First-principles data

Compound; Symmetry; System; Theory; Electron affinity χ [eV]
NaBa4Sb3O12; Im-3m; (310) surface, ending in 2 O (out of 3 O) over Ba2Sb2O2, from the bulk band edges; HSE06; 2.43
ordered CuAlTe0.5S1.5; C2, No. 5; (001) surface, top layer Cu, then Te, from the bulk band edges; HSE06; 3.42
La8Cu3O16; P1, No. 1; (01-1) surface, top layer La, then O and O, from the bulk band edges; HSE06; 3.26
Li3TaO4; P2/c; (001) surface, ending in Li3TaO4 over Li3TaO4, from the bulk band edges; r²SCAN; 1.90